DFT results

transition-state theory on HSE06-D3(BJ)//r²SCAN+rVV10 predicts that the reaction Zr-O-H* + ZrCl4 → Zr-O-ZrCl3* + HCl (next cycle's ligand exchange; following O-H* + ZrCl4 → O-ZrCl3* + HCl and then O-ZrCl3* + H2O → O-ZrCl2(OH)* + HCl and then O-ZrCl2(OH)* + H2O → O-ZrCl(OH)2* + HCl and then O-ZrCl(OH)2* + H2O → O-Zr(OH)3* + HCl; the grafted Zr is bonded to one O and one OH of the surface) on α-cristobalite SiO2(101) with a single-silanol density of 4.9 nm⁻² (lateral cell size 1.63 nm²) (remark: r2SCAN+rVV10 missed its lab check on barriers; a lower path may exist; the products lie above the transition state) has a log10 k for the surface reaction of the adsorbed reactant (k in s⁻¹, 100 °C) of -0.9, a log10 k for the surface reaction of the adsorbed reactant (k in s⁻¹, 200 °C) of 2.0, a log10 k for the surface reaction of the adsorbed reactant (k in s⁻¹, 300 °C) of 3.9 and a log10 k for the surface reaction of the adsorbed reactant (k in s⁻¹, 400 °C) of 5.2.